First-principles data

bixbyite Sc$_2$O$_3$, point defect B$_{Sc}$, Wyckoff position 24d, coordinated by 6 O at an average distance of 2.12 Å by hybrid DFT (HSE06) (remark: the host's gap may be too narrow) => (0/2-) transition level above the valence band 5.12 eV, (0/2-) transition level below the conduction band 0.59 eV
diamond cubic Si in Fd-3m, B on Si's site next to interstitial C, in its lowest form at each charge by DD-r²SCAN (remark: one charge would lose its carrier to a band) => (1+/0) donor level above the valence band -0.01 eV, linear pressure coefficient of ε(+1/0) − E$_{VBM}$ 10 meV/GPa, ∂(E$_{CBM}$ − ε(+1/0))/∂P -27 meV/GPa
GeSi$_3$ in #115, point defect Cu$_{Ge}$, ordered phase of the alloy by G₀W₀@r²SCAN + r²SCAN relaxation energies (remark: less sure for a partly filled d or f shell; a charge may not be stable; not converged with the cell's size; not checked against measurements) => (1-/2-) double acceptor level above the valence band 0.95 eV
Co interstitial within a freestanding 2H-MoTe$_2$ monolayer by dielectric-dependent range-separated hybrid r²SCAN (remark: the defect holds the carrier little better than the perfect sheet does; a charge is only barely stable; such values missed their lab check) => (0/1-) acceptor level above the valence band 1.76 eV, (0/1-) acceptor level below the conduction band 0.15 eV, absolute (0/-1) transition level (vacuum level = 0) -3.64 eV, (1-/2-) double acceptor level above the valence band 2.00 eV, (1-/2-) double acceptor level below the conduction band -0.09 eV, absolute (-1/-2) transition level (vacuum level = 0) -3.40 eV